1. zirconium platinum sulfide Zr2PtS6 (P-31m, no. 162), (0001) biaxial strain, ε = -1%: vdW-DF3-opt1 atomic volume 21.1 Å³ per atom
2. Pt2MoTeSe5 (Cm, no. 8): DFT-HSE06 calculated E_g 0.00 eV
3. intermetallic Mn4Pd3Ni (I4/mmm, no. 139): MACE-MPA-0 (machine-learned potential) (remark: doubtful: it relaxed to a cell whose proportions differ from the given one's by over 8%) c44 90.66 GPa, Poisson's ratio from the Hill-averaged bulk and shear moduli 0.358, longitudinal sound speed in the polycrystalline material 5.063 km/s, shear sound speed (polycrystalline) 2.379 km/s, elastic Debye temperature θ_D 326.2 K
4. Cr3As2O8 (P-1, no. 2), at the lattice parameters of Cu3As2O8: DFT-HSE06 mean NN distance 1.745 angstrom, average distance from the Cr site to its 4 nearest neighbors 1.998 angstrom
5. CoCuSn6 (R-3): optPBE-vdW N(E) within ~0.2 eV of E_F 0.627 states/eV per atom
6. FeCl2F6 (R-3, no. 148), at 4.5 GPa: r2SCAN+D3(BJ) net magnetization 0.22 μB/atom
7. indium gallium aluminum arsenide InGa3Al3As7 (R3m, no. 160), at the lattice parameters of InGa3Al3P7: PET-OMAD-S (machine-learned potential) c44 28.06 GPa, Poisson's ratio from the Hill-averaged bulk and shear moduli 0.361, longitudinal sound speed in the polycrystalline material 5.333 km/s, shear sound speed (polycrystalline) 2.488 km/s, elastic Debye temperature θ_D 302.4 K
8. BaAlInPo4 (P422, no. 89): DFT (LDA) (remark: doubtful: it includes the strain energy of another functional's geometry) formation enthalpy -0.58 eV/atom
9. RbVP2O8 (C2/m): M11-L calculated direct gap E_g,dir 1.312 eV
10. intermetallic Co3InSn2 (P4mm, no. 99): rev-vdW-DF2 atomic volume 16.9 Å³ per atom
11. scandium bismuth telluride Sc5Bi4Te (Immm, no. 71): PET-MAD-S 1.6 (machine-learned potential) lowest zone-center optical phonon frequency (negative if imaginary) 26.90 cm^-1
12. Cd3Mg3Se2Te4 (Cm, no. 8): MACE-MPA-0 (machine-learned potential) (remark: without LO-TO splitting) highest optical phonon frequency at Γ 265 cm^-1
13. LiH3NI (P21): HSE06+D3 length of lattice vector a 4.496 angstrom, b-axis length 5.999 angstrom, lattice parameter c 7.442 angstrom, ρ_calc 2.616 g/cm^3, mean NN distance 1.475 angstrom, β (conventional cell) 107.4 °
14. lutetium platinum carbide LuPtC2 (P4/nmm, no. 129): DFT-HSE06 N(E) within ~0.2 eV of E_F 0.191 states/eV per atom
15. CrPtNi6 (P4/mmm): DFT-PBEsol net magnetization 0.00 μB/atom
16. LaY2RhPd2Al3 (Amm2), -1.5% uniaxial strain along [001]: DFT-r2SCAN largest La–ligand distance in the first coordination shell 3.362 angstrom